DFT results

a search for surface states (r2SCAN) run on zircon-type scandium vanadate finished: theoretical in-gap extent of unoccupied surface states below the bulk CBM = 0.00 eV, theoretical extent of occupied surface states into the band gap = 0.26 eV, theoretical energy range of the band gap covered by surface states = 0.26 eV
a search for surface states (r2SCAN+rVV10) run on Ag2HgSe2SnTe2 in C2 (remark: a narrow gap among heavy atoms, without spin-orbit coupling) finished: theoretical in-gap extent of unoccupied surface states below the bulk CBM = 0.00 eV, theoretical extent of occupied surface states into the band gap = 0.00 eV, theoretical energy range of the band gap covered by surface states = 0.00 eV
a search for surface states (r2SCAN) run on zincblende magnesium telluride finished: theoretical in-gap extent of unoccupied surface states below the bulk CBM = 0.01 eV, theoretical extent of occupied surface states into the band gap = 0.00 eV, theoretical energy range of the band gap covered by surface states = 0.01 eV
a search for surface states (r2SCAN) run on In2Ge2O7 in Fd-3m finished: theoretical in-gap extent of unoccupied surface states below the bulk CBM = 0.00 eV, theoretical extent of occupied surface states into the band gap = 0.33 eV, theoretical energy range of the band gap covered by surface states = 0.33 eV
a search for surface states (r2SCAN+rVV10) run on Ag2BaS4Sn in I222 (remark: may differ on a face or cut of like energy) finished: theoretical in-gap extent of unoccupied surface states below the bulk CBM = 0.00 eV, theoretical extent of occupied surface states into the band gap = 0.00 eV, theoretical energy range of the band gap covered by surface states = 0.00 eV
a search for surface states (r2SCAN+rVV10) run on sulvanite-type copper tantalum telluride finished: theoretical in-gap extent of unoccupied surface states below the bulk CBM = 0.07 eV, theoretical extent of occupied surface states into the band gap = 0.00 eV, theoretical energy range of the band gap covered by surface states = 0.07 eV
a search for surface states (r2SCAN) run on AlGaO3 in Pna21 (remark: may differ on a face or cut of like energy; a learned potential puts a cut that couldn't be used 0.25 J/m² lower) finished: theoretical in-gap extent of unoccupied surface states below the bulk CBM = 0.29 eV, theoretical extent of occupied surface states into the band gap = 0.90 eV, theoretical energy range of the band gap covered by surface states = 1.18 eV
a search for surface states (r2SCAN+rVV10) run on Al2BiAs in P-4m2 (remark: may differ on a face or cut of like energy) finished: theoretical in-gap extent of unoccupied surface states below the bulk CBM = 0.00 eV, theoretical extent of occupied surface states into the band gap = 0.00 eV, theoretical energy range of the band gap covered by surface states = 0.00 eV
a search for surface states (r2SCAN) run on RaGe2O5 in Cmce finished: theoretical in-gap extent of unoccupied surface states below the bulk CBM = 0.00 eV, theoretical extent of occupied surface states into the band gap = 0.03 eV, theoretical energy range of the band gap covered by surface states = 0.03 eV
a search for surface states (r2SCAN+rVV10) run on AgCuIn2Se2Te2 in C2 (remark: may differ on a face or cut of like energy) finished: theoretical in-gap extent of unoccupied surface states below the bulk CBM = 0.00 eV, theoretical extent of occupied surface states into the band gap = 0.00 eV, theoretical energy range of the band gap covered by surface states = 0.00 eV
a search for surface states (r2SCAN) run on scheelite-type lead tungstate in I41/a (remark: may differ on a face or cut of like energy) finished: theoretical in-gap extent of unoccupied surface states below the bulk CBM = 0.00 eV, theoretical extent of occupied surface states into the band gap = 0.00 eV, theoretical energy range of the band gap covered by surface states = 0.00 eV
a search for surface states (r2SCAN+rVV10) run on AgAsGa2Se2 in I-4m2 finished: theoretical in-gap extent of unoccupied surface states below the bulk CBM = 0.00 eV, theoretical extent of occupied surface states into the band gap = 0.00 eV, theoretical energy range of the band gap covered by surface states = 0.00 eV